Calculated properties

compound & space group & case & functional & remark & result \\
\hline
fluorine as an impurity at the Σ = 11 (113) symmetrical tilt boundary about [1-10] in b.c.c. molybdenum & - & interstitial solute, N/A = 3.04 nm⁻² & r2SCAN & the solute changed the boundary's structure & shortest F-Mo distance 2.15 Å; Bader charge of the F solute -0.81 e; expansion normal to the boundary, relative to the clean one 0.23 Å \\
Mo3Si & Pm-3n & F trapped at a vacancy of Mo, F next to 3 Mo and 3 Si & r2SCAN & - & shortest F-Mo distance 2.12 Å; shortest F-Si distance 2.49 Å; distance of F from the nearest ideal Mo site (a vacated one) 0.89 Å \\